DFT results

We ran ωB97M-V//r2SCAN+rVV10 on adsorbed N2 on CH3-terminated amorphous SiO2, with 4.1 CH3 per nm² bonded to surface Si (coverage 0.69 × 10¹⁴ cm⁻², molecular state) (remark: not checked against measurements; one small patch, and a learned potential made the glass) and found that its E_ad (negative values indicate attraction to the surface) is -0.20 eV.

We ran RPBE-D3//r2SCAN+rVV10 on (2,4-dimethylpentadienyl)(ethylcyclopentadienyl)ruthenium adsorbed on hydroxylated α-Al2O3(0001), with 15.3 bridging OH per nm² (coverage 0.73 × 10¹⁴ cm⁻², molecular state) (remark: not checked against measurements) and found that its E_ad (negative values indicate attraction to the surface) is -1.06 eV.

We ran RPBE-D3//r2SCAN+rVV10 on NH2 adsorbed at a hydroxylated wurtzite ZnO(0001) surface bearing 5.6 OH in bridging sites per nm² (coverage 0.92 × 10¹⁴ cm⁻², molecular state) (remark: not checked against measurements; the gap nearly closes, so it's sensitive to the cell and method; the slab has an unscreened polarization field) and found that its E_ad (negative values indicate attraction to the surface) is -1.10 eV.

When SiH4 at the mono-Cl-terminated Ge(111) surface, one Cl per topmost Ge (coverage 0.80 × 10¹⁴ cm⁻², molecular state) is calculated with rev-vdW-DF2//r2SCAN+rVV10 (remark: not checked against measurements), the E_ad (negative values indicate attraction to the surface) is -0.14 eV.

We ran HSE06-D3//r2SCAN+rVV10 on NiCp2 adsorbed on bare anatase TiO2(101) (coverage 0.86 × 10¹⁴ cm⁻², molecular state) (remark: not checked against measurements; the gap nearly closes, so it's sensitive to the cell and method) and found that its E_ad (negative values indicate attraction to the surface) is -0.82 eV.

When CH3CHCH2 adsorbed on the Hf/N termination of HfN(100) is calculated with r2SCAN+rVV10//rev-vdW-DF2 (remark: the same calculation in rev-vdW-DF2 missed its lab check; the program warned about an electronic state), the adsorption energy, with more negative values meaning stronger binding is -1.41 eV and the formation energy (reference species: CH4(g), H2(g)) is 1.75 eV.

We ran RPBE//rev-vdW-DF2 on CH3CH(CH3)CH3 adsorbed on the Al/Sc termination of Al3Sc(111) (remark: the same calculation in rev-vdW-DF2 missed its lab check) and found that its adsorption energy, with more negative values meaning stronger binding is 0.16 eV and its formation energy (reference species: CH4(g), H2(g)) is 2.52 eV.

We ran r2SCAN+rVV10//rev-vdW-DF2 on adsorbed MoO2I on Si-terminated Mo3Si(110) (remark: the same calculation in rev-vdW-DF2 missed its lab check) and found that its adsorption energy, with more negative values meaning stronger binding is -4.92 eV and its formation energy relative to Mo(s), HI(g), H2O(g) and H2(g) is -3.02 eV.

When H2(ads) on Cl-precovered Rh(111) with an Cl areal density of 7.0 × 10^14 cm⁻² (1.01 nm² of surface per periodic cell) is calculated with RPBE//rev-vdW-DF2 (remark: the same calculation in rev-vdW-DF2 missed its lab check on clean surfaces), the adsorption energy, with more negative values meaning stronger binding is 0.04 eV.

When CO2 adsorbed on the N/Ti termination of TiN(100) is calculated with rev-vdW-DF2 (remark: this method missed its lab check), the adsorption energy, with more negative values meaning stronger binding is -0.89 eV and the ΔE_f (vs. H2O(g), CH4(g), H2(g)) is 1.10 eV.

When NbCl5 adsorbed on bare cubic TaN(100), distorted (coverage 0.65 per nm², intact) is calculated with rev-vdW-DF2 (remark: the same calculation in r2SCAN+rVV10 missed its lab check; distant slab atoms move, so it may depend on the cell's size; the thin slab distorts; the surface is metastable, as it has a lower form), the E_ad (negative values indicate attraction to the surface) is -5.75 eV.

When RuCp2 adsorbed on β-Si3N4(0001) with 6.0 OH and 6.0 NH per nm² (coverage 0.67 × 10¹⁴ cm⁻², molecular state) is calculated with RPA+rSE@PBEsol//r2SCAN+rVV10 (remark: not checked against measurements; the surface is metastable, as it has a lower form), the E_ad (negative values indicate attraction to the surface) is -0.56 eV.

We ran optB88-vdW//rev-vdW-DF2 on CH3CHCH2 adsorbed on Si-terminated MnP-type RhSi(011) (axes b < a < c) (remark: the same calculation in rev-vdW-DF2 missed its lab check) and found that its adsorption energy, with more negative values meaning stronger binding is -1.02 eV and its formation energy (reference species: CH4(g), H2(g)) is 1.78 eV.

When EtCpH adsorbed on Si-terminated CoSi2(111) (EtCpH: 1-ethylcyclopentadiene) is calculated with optB88-vdW//rev-vdW-DF2 (remark: the same calculation in rev-vdW-DF2 missed its lab check), the adsorption energy, with more negative values meaning stronger binding is -1.08 eV and the formation energy (reference species: CH4(g), H2(g)) is 6.00 eV.

When RhCp(CO)2 adsorbed on Al/Rh-terminated RhAl(110) is calculated with optB88-vdW//rev-vdW-DF2 (remark: the same calculation in rev-vdW-DF2 missed its lab check), the adsorption energy, with more negative values meaning stronger binding is -2.59 eV and the formation energy relative to Rh(s), CH4(g), H2O(g) and H2(g) is 7.39 eV.

When SiMe3(NMe2) adsorbed on amorphous Si2N2O with 1.7 NH2, 3.4 OH and 3.4 NH per nm² (coverage 0.85 × 10¹⁴ cm⁻², molecular state) is calculated with RPBE-D3//r2SCAN+rVV10 (remark: not checked against measurements; one small patch, and a learned potential made the glass; the surface is metastable, as it has a lower form), the E_ad (negative values indicate attraction to the surface) is -0.80 eV.

We ran rev-vdW-DF2 on (2,4-dimethylpentadienyl)(ethylcyclopentadienyl)ruthenium adsorbed on bare W(110) (coverage 0.88 × 10¹⁴ cm⁻², molecular state) (remark: the same calculation in r2SCAN+rVV10 missed its lab check; partly dissociated, with a bond stretched by over 18%) and found that its E_ad (negative values indicate attraction to the surface) is -3.41 eV.

When H2S on m-HfO2(-111) bearing 2.3 singly coordinated OH, 2.3 bridging OH and 2.3 molecular H2O per nm² (coverage 0.76 × 10¹⁴ cm⁻², molecular state) is calculated with RPA@PBEsol//r2SCAN+rVV10 (remark: not checked against measurements; at best metastable, as a reacted form is lower in r2SCAN+rVV10), the E_ad (negative values indicate attraction to the surface) is -0.53 eV.

When the SiCl3I adsorbate on the Si termination of hexagonal MoSi2(10-11) is calculated with RPBE//rev-vdW-DF2 (remark: the same calculation in rev-vdW-DF2 missed its lab check), the adsorption energy, with more negative values meaning stronger binding is 0.26 eV and the E_f (vs. HCl(g), SiH4(g), HI(g), H2(g)) is -2.36 eV.

When HF adsorbed on a bare TiC(100) slab (coverage 0.82 × 10¹⁴ cm⁻², molecular state) is calculated with vdW-DF2 (remark: the same calculation in r2SCAN+rVV10 missed its lab check; at best metastable, as a reacted form is lower in r2SCAN+rVV10), the E_ad (negative values indicate attraction to the surface) is -0.39 eV.

We ran rev-vdW-DF2//r2SCAN+rVV10 on TiCl4 on H-terminated Si0.5Ge0.5(100)-(2×1), with one H per dimer atom (coverage 0.82 × 10¹⁴ cm⁻², molecular state) (remark: not checked against measurements; one random arrangement of the alloy) and found that its E_ad (negative values indicate attraction to the surface) is -0.35 eV.

We ran optB88-vdW//rev-vdW-DF2 on the SiH3OC(CH3)(CHC(CH3)(O)) surface species on Ir(111) (remark: the same calculation in rev-vdW-DF2 missed its lab check; a lower, chelated state may have been missed) and found that its adsorption energy, with more negative values meaning stronger binding is -1.56 eV and its E_f (vs. CH4(g), H2O(g), SiH4(g), H2(g)) is 3.44 eV.

When S adatom on clean Cu(111) (coverage of 1.14 × 10¹⁴ cm⁻²) is calculated with rev-vdW-DF2 (remark: the same calculation in r2SCAN+rVV10 missed its lab check), the E_ad (negative values indicate attraction to the surface) is -4.54 eV.

When SiCl3CH3 adsorbed on the Ni/Si termination of NiSi(111) is calculated with optB88-vdW//rev-vdW-DF2 (remark: the same calculation in rev-vdW-DF2 missed its lab check), the adsorption energy, with more negative values meaning stronger binding is -0.56 eV and the E_f (vs. CH4(g), SiH4(g), HCl(g), H2(g)) is -3.01 eV.

When hexafluorobutadiene adsorbed on bare Si(100), with buckled dimers (p(2×2)) (coverage 0.85 × 10¹⁴ cm⁻², molecular state) is calculated with r2SCAN+rVV10 (remark: this method missed its lab check), the E_ad (negative values indicate attraction to the surface) is -3.43 eV.

We ran ωB97M-V//r2SCAN+rVV10 on CH4* on β-Ga2O3(010) fluorinated with 2.9 on-top and 8.7 bridging F per nm² (coverage 0.73 × 10¹⁴ cm⁻², molecular state) (remark: not checked against measurements; the surface is metastable, as it has a lower form) and found that its E_ad (negative values indicate attraction to the surface) is -0.27 eV.

We ran r2SCAN+rVV10//rev-vdW-DF2 on atomic I adsorbed on Ru/Si-terminated CsCl-type RuSi(110) precovered with 2.9 Me-amd per nm² (1.7 nm² cell, Me-amd: N,N'-dimethylacetamidinate) (remark: the same calculation in rev-vdW-DF2 missed its lab check on clean surfaces; the layer rearranges into a higher form than its reference, and a lower one may exist) and found that its adsorption energy, with more negative values meaning stronger binding is -2.65 eV.

When B2H6 adsorbed on bare RuAl(110) (coverage 1.00 per nm², intact) is calculated with r2SCAN+rVV10 (remark: this method missed its lab check; at best metastable, as a reacted form is lower in r2SCAN+rVV10), the E_ad (negative values indicate attraction to the surface) is -0.69 eV.

We ran RPBE//rev-vdW-DF2 on NHNH on the (110) surface of molybdenum (remark: the same calculation in rev-vdW-DF2 missed its lab check) and found that its adsorption energy, with more negative values meaning stronger binding is -2.76 eV and its formation energy (reference species: NH3(g), H2(g)) is 0.49 eV.

We ran optB88-vdW//rev-vdW-DF2 on adsorbed AlHBr2 on Al-terminated Al3Ta(110) (remark: the same calculation in rev-vdW-DF2 missed its lab check) and found that its adsorption energy, with more negative values meaning stronger binding is -2.29 eV and its energy of formation from Al(s), HBr(g) and H2(g) is -4.17 eV.

We ran HSE06-D3//r2SCAN+rVV10 on N2H4 adsorbed on a bare AlN(10-10) slab (coverage 1.08 × 10¹⁴ cm⁻², molecular state) (remark: not checked against measurements) and found that its E_ad (negative values indicate attraction to the surface) is -2.66 eV.

We ran rev-vdW-DF2//r2SCAN+rVV10 on SiMe3(OMe) adsorbed on 4H-SiC(0001), with one OH on each top Si atom (coverage 1.02 × 10¹⁴ cm⁻², molecular state) (remark: not checked against measurements; an idealized termination) and found that its E_ad (negative values indicate attraction to the surface) is -0.47 eV.